Computed values

Within HISS, Se_O in sapphire (aluminum(III) oxide) (total magnetic moment 1 μB for q = +3 and 0 μB for q = +2, metastable configuration at q = +3) (remark: one charge is never the lowest (negative U); such values missed their lab check) is found to have a Franck–Condon energy EFC in final charge state +3, from the ground-state geometry of initial charge state +2 of 1.41 eV, a Huang–Rhys factor S for relaxation in charge state +3 from the geometry of charge state +2 of 31, an effective vibrational quantum ħΩ at charge +3 along the generalized coordinate Q between charge states +3 and +2 of 38 meV, a Franck–Condon energy EFC in final charge state +2, from the ground-state geometry of initial charge state +3 of 1.72 eV, a Huang–Rhys factor S for relaxation in charge state +2 from the geometry of charge state +3 of 36 and an effective vibrational quantum ħΩ at charge +2 along the generalized coordinate Q between charge states +3 and +2 of 41 meV.
Within DD-r2SCAN, Cr_Si in 4H-carborundum (Si(k) site, total magnetization 3 μ_B (q = -1) and 4 μ_B (q = -2)) (remark: such values missed their lab check) is found to have a Franck–Condon energy EFC in final charge state -1, from the ground-state geometry of initial charge state -2 of 0.35 eV, a Huang–Rhys factor S for relaxation in charge state -1 from the geometry of charge state -2 of 4.4, an effective vibrational quantum ħΩ at charge -1 along the generalized coordinate Q between charge states -1 and -2 of 70 meV, a Franck–Condon energy EFC in final charge state -2, from the ground-state geometry of initial charge state -1 of 0.34 eV, a Huang–Rhys factor S for relaxation in charge state -2 from the geometry of charge state -1 of 4.4 and an effective vibrational quantum ħΩ at charge -2 along the generalized coordinate Q between charge states -1 and -2 of 68 meV.
Within HISS, Os_Ga in indium gallium zinc oxide (#10) (no cation disorder, net spin moment per supercell 2 μB in charge state +1 and 3 μB in charge state 0) (remark: a lower electronic state was found; such values missed their lab check) is found to have a Franck–Condon energy EFC in final charge state +1, from the ground-state geometry of initial charge state 0 of 1.41 eV, a Huang–Rhys factor S for relaxation in charge state +1 from the geometry of charge state 0 of 29, an effective vibrational quantum ħΩ at charge +1 along the generalized coordinate Q between charge states +1 and 0 of 45 meV, a Franck–Condon energy EFC in final charge state 0, from the ground-state geometry of initial charge state +1 of 1.32 eV, a Huang–Rhys factor S for relaxation in charge state 0 from the geometry of charge state +1 of 35 and an effective vibrational quantum ħΩ at charge 0 along the generalized coordinate Q between charge states +1 and 0 of 34 meV.
Within HISS, Cd_Si in low quartz (silicon(IV) oxide) (total magnetic moment 4 μB for q = +2 and 3 μB for q = +1, metastable configuration at q = +1) (remark: the same atoms are lower as another defect; the spin is unsure; such values missed their lab check) is found to have a Franck–Condon energy EFC in final charge state +2, from the ground-state geometry of initial charge state +1 of 1.32 eV, a Huang–Rhys factor S for relaxation in charge state +2 from the geometry of charge state +1 of 50, an effective vibrational quantum ħΩ at charge +2 along the generalized coordinate Q between charge states +2 and +1 of 21 meV, a Franck–Condon energy EFC in final charge state +1, from the ground-state geometry of initial charge state +2 of 1.44 eV, a Huang–Rhys factor S for relaxation in charge state +1 from the geometry of charge state +2 of 46 and an effective vibrational quantum ħΩ at charge +1 along the generalized coordinate Q between charge states +2 and +1 of 25 meV.
A nearest-neighbor V_N–Si_Ga pair in wurtzite gallium mononitride (#186) (total magnetic moment 1 μB for q = +3 and 0 μB for q = +2, metastable configuration at q = +2) was studied in r2SCAN (remark: one charge is never the lowest (negative U); the pair isn't bound at some charges; one charge would lose its carrier to a band; from an extrapolated curve; such values missed their lab check), where its Franck–Condon energy EFC in final charge state +3, from the ground-state geometry of initial charge state +2 equals 0.76 eV and its Huang–Rhys factor S for relaxation in charge state +3 from the geometry of charge state +2 equals 32.
Within HSE06, N_O in monoclinic hafnium(IV) oxide (O site in a shell of 3 Hf, mean radius 2.08 Å, charge states +3 and +2 with net moments of 0 μB and 1 μB respectively, the +2 state being metastable) (remark: one charge is never the lowest (negative U); a lower electronic state was found; such values missed their lab check) is found to have a Franck–Condon energy EFC in final charge state +3, from the ground-state geometry of initial charge state +2 of 1.93 eV and a Franck–Condon energy EFC in final charge state +2, from the ground-state geometry of initial charge state +3 of 3.93 eV.
Hg_Si in beta-trisilicon tetranitride (#176) (μ_tot(q = 0) = 2 μB, μ_tot(q = -1) = 1 μB) was studied in HISS (remark: such values missed their lab check), where its Franck–Condon energy EFC in final charge state 0, from the ground-state geometry of initial charge state -1 equals 0.68 eV, its Huang–Rhys factor S for relaxation in charge state 0 from the geometry of charge state -1 equals 25, its effective vibrational quantum ħΩ at charge 0 along the generalized coordinate Q between charge states 0 and -1 equals 20 meV, its Franck–Condon energy EFC in final charge state -1, from the ground-state geometry of initial charge state 0 equals 0.83 eV, its Huang–Rhys factor S for relaxation in charge state -1 from the geometry of charge state 0 equals 28 and its effective vibrational quantum ħΩ at charge -1 along the generalized coordinate Q between charge states 0 and -1 equals 24 meV.
Within HISS, interstitial Ir in diamond cubic Si (Fd-3m) (net spin 1 μB at charge 0 and 0 μB at charge -1) (remark: such values missed their lab check) is found to have a Franck–Condon energy EFC in final charge state 0, from the ground-state geometry of initial charge state -1 of 0.23 eV, a Huang–Rhys factor S for relaxation in charge state 0 from the geometry of charge state -1 of 19, an effective vibrational quantum ħΩ at charge 0 along the generalized coordinate Q between charge states 0 and -1 of 12 meV, a Franck–Condon energy EFC in final charge state -1, from the ground-state geometry of initial charge state 0 of 0.20 eV, a Huang–Rhys factor S for relaxation in charge state -1 from the geometry of charge state 0 of 18 and an effective vibrational quantum ħΩ at charge -1 along the generalized coordinate Q between charge states 0 and -1 of 11 meV.
V_Si in hafnon (hafnium(IV) silicate) (total magnetic moment 1 μB for q = -3 and 0 μB for q = -4, metastable configuration at q = -3) was studied in r2SCAN (remark: one charge is never the lowest (negative U); an unsure charge correction; such values missed their lab check), where its Franck–Condon energy EFC in final charge state -3, from the ground-state geometry of initial charge state -4 equals 0.68 eV, its Huang–Rhys factor S for relaxation in charge state -3 from the geometry of charge state -4 equals 17, its effective vibrational quantum ħΩ at charge -3 along the generalized coordinate Q between charge states -3 and -4 equals 27 meV, its Franck–Condon energy EFC in final charge state -4, from the ground-state geometry of initial charge state -3 equals 0.73 eV, its Huang–Rhys factor S for relaxation in charge state -4 from the geometry of charge state -3 equals 18 and its effective vibrational quantum ħΩ at charge -4 along the generalized coordinate Q between charge states -3 and -4 equals 28 meV.
Within DD-r2SCAN, a vacancy of O next to interstitial H in β-Ga2O3 (C2/m) (on the O site with 4 Ga neighbours at a mean 2.01 Å, net spin 0 μB at charge +3 and 1 μB at charge +2, in a metastable form at charge +2) (remark: one charge is never the lowest (negative U); the pair isn't bound at some charges; such values missed their lab check) is found to have a Franck–Condon energy EFC in final charge state +3, from the ground-state geometry of initial charge state +2 of 1.25 eV, a Huang–Rhys factor S for relaxation in charge state +3 from the geometry of charge state +2 of 27, an effective vibrational quantum ħΩ at charge +3 along the generalized coordinate Q between charge states +3 and +2 of 40 meV and an effective vibrational quantum ħΩ at charge +2 along the generalized coordinate Q between charge states +3 and +2 of 39 meV.
Within HISS, V_P in zinc-blende indium monophosphide (#216) (μ_tot(q = 0) = 1 μB, μ_tot(q = -1) = 0 μB) (remark: one charge is never the lowest (negative U); such values missed their lab check) is found to have a Franck–Condon energy EFC in final charge state 0, from the ground-state geometry of initial charge state -1 of 0.46 eV, a Huang–Rhys factor S for relaxation in charge state 0 from the geometry of charge state -1 of 50, an effective vibrational quantum ħΩ at charge 0 along the generalized coordinate Q between charge states 0 and -1 of 9 meV, a Franck–Condon energy EFC in final charge state -1, from the ground-state geometry of initial charge state 0 of 0.53 eV, a Huang–Rhys factor S for relaxation in charge state -1 from the geometry of charge state 0 of 42 and an effective vibrational quantum ħΩ at charge -1 along the generalized coordinate Q between charge states 0 and -1 of 12 meV.
Ge_Zr in m-zirconium(IV) oxide (μ_tot(q = -1) = 1 μB, μ_tot(q = -2) = 0 μB) was studied in r2SCAN (remark: one charge is never the lowest (negative U); such values missed their lab check), where its Franck–Condon energy EFC in final charge state -1, from the ground-state geometry of initial charge state -2 equals 1.05 eV, its Huang–Rhys factor S for relaxation in charge state -1 from the geometry of charge state -2 equals 20, its effective vibrational quantum ħΩ at charge -1 along the generalized coordinate Q between charge states -1 and -2 equals 47 meV, its Franck–Condon energy EFC in final charge state -2, from the ground-state geometry of initial charge state -1 equals 0.98 eV, its Huang–Rhys factor S for relaxation in charge state -2 from the geometry of charge state -1 equals 20 and its effective vibrational quantum ħΩ at charge -2 along the generalized coordinate Q between charge states -1 and -2 equals 43 meV.